Computed values

With r²SCAN+rVV10, we obtain for C₁₂H₁₄N₂O₆S (C2/c, monoclinic) an energy separation ΔE to the next valence band of 0.00 eV.

With r²SCAN+rVV10, we obtain for C₂₀H₃₆N₄O₁₀ (P1̄, triclinic) an electron effective mass for density of states calculations of 5.7 m_0, an effective density of states for electrons at T = 300 K of 3.4e+20 per cm³, an energy separation between the two lowest conduction bands of 0.00 eV, an effective hole mass for density of states calculations of 16 m_0, a hole effective density of states (Nv) at 300 K of 1.6e+21 per cm³ and an energy separation ΔE to the next valence band of 0.00 eV.

Calculations on BiMnF₅ (C2/c, monoclinic) with r²SCAN+U yield an energy offset ΔE to the next same-spin valence band of 0.27 eV.

Calculations on HoAgS2 (P41212) with r²SCAN yield an electron band mass of 0.61 m_0.

With r²SCAN, we obtain for Sb-121 Mossbauer data on Zr₁₀Al₃Sb₃ (P6̄2m, hexagonal) a Sb isomer shift δ (vs. InSb) of 2.17 mm/s, a Mössbauer quadrupole coupling of antimony of -4.60 mm/s, an antimony electric field gradient (V_zz) of 10.5 ×10²¹ V/m² and a Sb quadrupolar asymmetry parameter η_Q of 0.93.

Calculations on RbTaI₆ (F4̄3m, cubic) with r²SCAN+rVV10 yield an elastic stiffness constant C11 of 14.9 GPa, an elastic stiffness constant C12 of 10.0 GPa and an elastic stiffness constant C44 of 7.7 GPa.

With r²SCAN+U+rVV10 shifted to the HSE06 gap, we obtain for Cs₂CuMnCl₆ (P4/nmm, tetragonal) a calculated optical absorption onset relative to E_g of 0.13 eV, an energy at which direct absorption first reaches 10 per micrometre of 1.86 eV, a direct absorption coefficient at 589 nm of 22 per μm and a η_max of an ideal 0.5 μm thick solar cell (direct transitions only) of 25.1 %.

Calculations on Sr4Zr3TiO12 (P-1) with r²SCAN yield a titanium electric field gradient (V_zz) of 0.55 ×10²¹ V/m², a Ti quadrupolar asymmetry parameter η_Q of 0.84, a magnitude of C_Q(Ti) of 3.28 MHz and a highest ν_NQR(Ti) of 0.649 MHz.

Calculations on Ba₇Sn(BO₃)₆ (R3̄, rhombohedral) with r²SCAN with spin–orbit coupling yield a SOC-induced valence-band spin splitting of 0.00 meV, a valence-band spin-splitting strength α_v of 0.00 eV Å, a spin-orbit-induced spin splitting in the conduction band of 0.00 meV and a spin-splitting strength α in the conduction band of 0.00 eV Å.

With HSE06, we obtain for SrHf(AsO₄)₂ (C2/m, monoclinic) a calculated direct band gap of 5.89 eV, a bandgap calculated with spin–orbit coupling (SOC) of 5.87 eV and a calculated smallest direct gap including spin–orbit coupling (SOC) of 5.89 eV.

Calculations on Cr₂NbV₃(PO₄)₆ (P1, triclinic) with r²SCAN+U yield an elastic stiffness constant C45 of -0.2 GPa, an elastic stiffness constant C46 of -5.0 GPa and an elastic stiffness constant C56 of 2.1 GPa.

With r²SCAN+rVV10 shifted to the HSE06 gap, we obtain for C8H11FN6O7 (Cc) an energy at which direct absorption first reaches 1 per micrometre of 3.63 eV, a calculated optical absorption onset relative to E_g of 0.09 eV, an energy at which direct absorption first reaches 10 per micrometre of 4.18 eV, a direct absorption coefficient at 589 nm of 0.00 per μm and a η_max of an ideal 0.5 μm thick solar cell (direct transitions only) of 0.4 %.